Calculated properties

1. Ru(0001) with O adatoms occupying 25% of the hcp hollow sites in a (2×2) array, reaction HfCl4 → HfCl3* + Cl* at a full inhibitor layer of aniline (bound by aniline → C6H6N* + ½ H2; 4.0 per nm²), less one molecule per cell,, 1.76 nm² periodic slab, gas held at 10 Pa: transition-state theory on r2SCAN+rVV10 (remark: not checked against measurements; from a constrained structure, not a true saddle; with estimated vibrations) Arrhenius activation energy of the surface reaction starting from the adsorbed state at 250 °C 0.09 eV, log10 of the prefactor of the reaction from the adsorbed state in s⁻¹ at 250 °C 13.1, log10[k(250 °C)/s⁻¹] for the adsorbed precursor state reacting 12.2, log10 k<sub>r</sub> (reverse reaction, k<sub>r</sub> in s⁻¹) at 250 °C 7.4, log10 of the reactive uptake coefficient at 250 °C 0.0
2. amorphous HfO<sub>2</sub> with 6.7 OH per 100 Å² of surface, reaction O-H* + HfCl4 → O-HfCl3* + HCl at a full inhibitor layer of hexafluoroacetylacetone (enol) (bound by Hhfac + OH* → C5HO2F6* + H2O; 2.5 per nm²), less one molecule per cell,, 1.19 nm² surface unit cell: ωB97M-V//r2SCAN+rVV10 (remark: not checked against measurements; one patch of a glass that a learned potential made; the reference layer relaxed to a lower form) E<sub>TS</sub> relative to the separated reactants -0.99 eV, E<sub>a</sub> from the adsorbed state 0.81 eV, inhibitor-induced shift in transition-state energy (inhibited minus uninhibited surface, each at its best site) 0.62 eV, ΔE<sub>rxn</sub> (separated reactants → adsorbed products) -1.19 eV, E(separated products) − E(separated reactants) -0.59 eV
3. bare TiN(100), reaction 2 CH3SO3* → C2H6SO3* + SO3* at a full inhibitor layer of methanesulfonic acid (bound by MeSO3H → CH3SO3* + ½ H2; 5.6 per nm²), 1.78 nm² cell: transition-state theory on optB88-vdW//r2SCAN+rVV10 (remark: r2SCAN+rVV10 missed its lab check on layers' densities and losses; with estimated vibrations) decadic logarithm of the rate constant for the forward step in s⁻¹ at 250 °C -11.0
4. Cl-covered α-cristobalite SiO<sub>2</sub>(101) (Cl coverage 4.9 nm⁻²), (cyclopentadienyl)tris(dimethylamido)hafnium adsorbed, 1.63 nm² surface unit cell: transition-state theory on HSE06-D3(BJ)//r2SCAN+rVV10 (remark: not checked against measurements) base-10 logarithm of the rate constant for desorption of the intact molecule in s⁻¹ at 150 °C 11.1, base-10 logarithm of the rate constant for desorption of the intact molecule in s⁻¹ at 250 °C 12.5
5. 2×1 reconstruction of the Si<sub>0.5</sub>Ge<sub>0.5</sub> (100) surface terminated with one hydrogen per dimerized atom, reaction Ge-H* + GeCl4 → Ge-Cl* + GeHCl3, 1.22 nm² surface unit cell: r2SCAN+rVV10 (remark: this method missed its lab check on barriers; a lower path may exist; one random arrangement of the alloy) E<sub>a</sub> from the adsorbed state 1.17 eV, E<sub>TS</sub> relative to the separated reactants 0.82 eV
6. bare copper(111), reaction [C8H17O3P]H* + HfCl4 → [C8H17O3P]HfCl3* + HCl at a full inhibitor layer of octylphosphonic acid (bound by OctPO3H2 → PC8H18O3* + ½ H2; 5.4 per nm²), less one molecule per cell,, 1.48 nm² surface unit cell: r2SCAN+rVV10 (remark: not checked against measurements; the reference layer relaxed to a lower form; the top may be a constrained point on the way into the layer) E<sub>TS</sub> relative to the separated reactants 0.70 eV
7. bare tungsten(110), bis(ethylcyclopentadienyl)ruthenium adsorbed on a full inhibitor layer of aniline (bound by aniline → C6H6N* + ½ H2; 2.7 per nm²), 1.48 nm² surface unit cell: optB88-vdW//r2SCAN+rVV10 (remark: not checked against measurements) molecular E<sub>ads</sub>, negative for exothermic adsorption -1.18 eV